formula & case & functional & shortest distance from the molecule's O to the surface's Ti [Å] & height of the precursor's Ru above the undisturbed layer's top heavy atom [Å] & net Bader charge of the adsorbed molecule [e] \\
\hline
clean TiN(100) surface & tricarbonyl(1,3-cyclohexadiene)ruthenium adsorbed on a full inhibitor layer of acetic acid (bound by AcOH → C2H3O2* + ½ H2; 5.6 per nm²), less one molecule per cell,, 1.78 nm² of surface per supercell & r2SCAN+rVV10 & 2.34 & 0.7 & -0.03 \\